formula, space group, case, functional, remark, result
NiTeSe, Pmn21, on the lattice of PdTeSe, PBEsol, -, "density of states within about 0.2 eV of the Fermi level 0.601 states/eV per atom; Drude plasma energy (mean over directions) 3.503 eV; resistivity times mean free path, ρλ (mean over directions) 18.46 10⁻¹⁶ Ω m²"
NbRu2, "Immm, no. 71", -, HSE06, doubtful: it includes the strain energy of another functional's geometry, energy of formation -0.02 eV per atom
YBiO2I2, "P4mm, no. 99", "(001) biaxial strain, ε = +2%", HSE06+D3(BJ), -, volume 23.2 Å³ per atom
V4WRu, "P4/mmm, no. 123", -, PET-OMat-S (machine-learned potential), -, volume 13.8 Å³ per atom
NiB4, R-3m, -1% biaxial strain in the (0001) plane, MACE-MPA-0 (machine-learned potential), -, volume 7.3 Å³ per atom
TiSnO4, "I-4m2, no. 119", -, AM05, -, volume 13.0 Å³ per atom
CuAuAgIn, "I-4m2, no. 119", -, HSE06, -, elastic constant C13 101.8 GPa; elastic constant C33 121.9 GPa; elastic constant C44 45.39 GPa; Poisson's ratio (Hill average) 0.396
Ir3Ru, "Pm-3m, no. 221", -, PBEsol, -, electron-phonon coupling constant λ 0.428; electrons' mean free path at 300 K 8.126 nm
SrPtAuZn, "R3m, no. 160", -, MACE-MPA-0 (machine-learned potential), without LO-TO splitting, top optical phonon 169 cm⁻¹
LiBaP, P63/mmc, -, TPSS, -, volume 25.4 Å³ per atom
GeSi3O8, C2/m, -, HSE06+BSE, -, refractive index at 589 nm with excitons 1.832
Ag3Pd, "Pm-3m, no. 221", -, PBEsol, doubtful, density of states within about 0.2 eV of the Fermi level 0.277 states/eV per atom; mean Fermi velocity 8.874 10⁵ m/s
LiScAlBiO6, R3, "+3% uniaxial strain along [1-100], other dimensions held", r²SCAN, without LO-TO splitting, top optical phonon 668 cm⁻¹
PCl3, P63, at 0.5 GPa, rVV10, -, volume 26.9 Å³ per atom
Sr4AuGa, "P4/mmm, no. 123", -, HSE06, -, theoretical band gap 0.00 eV
YMn2Cu, "R3m, no. 160", same cell size and shape as YMn2Zn, PBEsol, doubtful, density of states within about 0.2 eV of the Fermi level 0.693 states/eV per atom; mean Fermi velocity 1.832 10⁵ m/s; spin polarisation near the Fermi level -11.50 %; largest spin moment on one atom 1.485 μB